Computed values

TaN (space group Fm-3m), free-standing 0.99 nm diameter [100] nanowire, 32 atoms per repeat, as Ta16N16; DFT (r2SCAN) (remark: not checked against measurements; magnetic here, unlike the bulk, perhaps spuriously); per-atom excess energy E_exc vs. bulk (0 K) 0.366 eV atom⁻¹; excess energy normalized by the nominal surface area at 0 K 1.37 J/m2
HfSi2 (space group Cmcm), freestanding 1.7 nm (010) film, 11 atomic layers, Si termination top and bottom, bulk-truncated d12(Si–Hf) = 2.10 Å; PBEsol on rescaled r²SCAN geometries (remark: not checked against measurements); energy ΔE above the bulk crystal at T = 0 K with diamond-phase Si as the reservoir for atoms in excess of stoichiometry 0.208 eV atom⁻¹; E_excess/A_nominal at 0 K (surplus atoms vs. diamond Si) 1.77 J/m2